DFT results

## amorphous SiO2 surface bearing 4.1 OH groups per nm², bis(ethylcyclopentadienyl)ruthenium adsorbed on a full inhibitor layer of hexamethyldisilazane (bound by SiMe3(NHSiMe3) + H* → SiC3H9* + SiC3H11N; 2.8 per nm²), slab cell with a surface area of 1.45 nm²
transition-state theory on ωB97M-V//r2SCAN+rVV10 results
remark: not checked against measurements; one patch of a glass that a learned potential made; the slab has a lower form; with estimated vibrations
log10 of the molecular desorption rate constant in s⁻¹ at 150 °C: 10.7
log10 of the molecular desorption rate constant in s⁻¹ at 250 °C: 12.1
log10 of the molecular desorption rate constant in s⁻¹ at 350 °C: 13.1